Computed values

r2SCAN on HSE06 geometries predicts that Zr on Si's site next to a vacancy of Si in α-quartz SiO2 (space group P3221) (charge -1, spin 1/2, about C1 symmetry, nucleus: Si with 4 O at 1.61 Å, 3.26 Å from the atom with the most spin) (remark: the isotropic part lacks core polarization) has an isotropic ²⁹Si hyperfine coupling a of 0.49 MHz and an axial ²⁹Si hyperfine coupling b (A∥ = a + 2b) of -0.33 MHz.

PBEsol on HSE06 geometries gives Va_{N}–Al_{Si} in disilicon dinitride oxide (space group Cmc21) (charge +1, spin 1/2, about C1 symmetry, nucleus: Si with 1 O at 1.59 Å and 2 N at 1.69 Å, 3.12 Å from the atom with the most spin) (remark: this charge is never the stable one; not fully relaxed; the isotropic part lacks core polarization) an isotropic ²⁹Si hyperfine coupling a of -151 MHz and an axial ²⁹Si hyperfine coupling b (A∥ = a + 2b) of -18.3 MHz.

HSE06 gives the Fe_{Si} defect in silicon (charge 0, spin 2, about Cs symmetry, nucleus: Si with 4 Si at 2.35 to 2.36 Å, 5.94 Å from the atom with the most spin, mean of 2 alike) (remark: the isotropic part lacks core polarization) an isotropic ²⁹Si hyperfine coupling a of -3.65 MHz and an axial ²⁹Si hyperfine coupling b (A∥ = a + 2b) of -0.67 MHz.

PBEsol on HSE06 geometries predicts that the Y_{Si} defect in beta-silicon nitride (space group P63/m) (charge -2, spin 1/2, about Cs symmetry, nucleus: Si with 4 N at 1.71 to 1.74 Å, 4.63 Å from the atom with the most spin) (remark: this charge is never the stable one; the isotropic part lacks core polarization) has an isotropic ²⁹Si hyperfine coupling a of -104 MHz and an axial ²⁹Si hyperfine coupling b (A∥ = a + 2b) of -4.37 MHz.

DD-PBE0 on HSE06 geometries predicts that Va_{Si}–Va_{C} in 4H-silicon carbide (space group P63mc) (4H polytype, charge 0, spin 1, on the hexagonal site of Si and the quasi-cubic site of C, about Cs symmetry, nucleus: Si with 4 C at 1.83 to 1.91 Å, 1.83 Å from the atom with the most spin, mean of 2 alike, the highest in isotropic coupling's size of 3 such) (remark: the ground state is unsure; the isotropic part lacks core polarization) has an isotropic ²⁹Si hyperfine coupling a of 11.3 MHz and an axial ²⁹Si hyperfine coupling b (A∥ = a + 2b) of -0.33 MHz.